First-principles data

* AuScLa2 in P4mm: DFT-PBEsol incompressibility 38 GPa
* Nb3TiB4 in Pmm2: DFT-HSE06 incompressibility 272 GPa
* HfNb5 in Cmmm: PET-OMat-S (machine-learned potential) incompressibility 146 GPa
* In2Al5P3Bi4 in R3m: DFT-PBEsol incompressibility 51 GPa
* CuTaSi2 in P4/nmm: DFT-HSE06 incompressibility 180 GPa
* Mg2NbCu3 in P4/mmm: DFT-HSE06 incompressibility 90 GPa
* SnCu2S2Se in Cmc21: PET-OMat-S (machine-learned potential) incompressibility 61 GPa
* ScBiO3 in R3c: PET-OMAD-S (machine-learned potential) incompressibility 104 GPa